tetragonal Pb₂Pd₂Sr [P4/nmm]; GGA-PBEsol; E_form -0.5 eV/atom
Hf2ZrGeO8 [I-42m]; HSE06@PBE; calculated minimum direct band gap 6.459 eV
rhombohedral Be₂S₇Zn₅ [R3m]; GGA-PBEsol; effective mass of electrons 0.24 m0
hexagonal F₂HIn [P6₃/mmc]; r2SCAN meta-GGA; hole effective mass (harmonic mean over directions) 2.039 m0; modulus of rigidity (Hill average) 1.44 GPa; Young's modulus E in the Hill approximation 4.23 GPa; elastic stiffness c11 29.49 GPa; elastic stiffness c12 24.39 GPa